Computed values

HSE06 on r2SCAN geometries run on amorphous InGaZnO4 (cooled at 3 K/ps), H atom (of a hydroxyl; nearest O at 0.989 and 1.73 Å; its O has Ga at 1.87 Å (which has 4 O), Zn at 2.00 Å (4 O)) at interstitial H (charge +1; as a hydroxyl; nearest metals Ga at 2.3 Å, Zn at 2.4 Å, Zn at 2.5 Å, Ga at 2.6 Å and Zn at 3.2 Å) (remark: such values missed their lab check, which had only other elements; a learned potential made the glass) finished: quadrupolar coupling C_Q(²H) = 0.220 MHz, η (EFG) = 0.09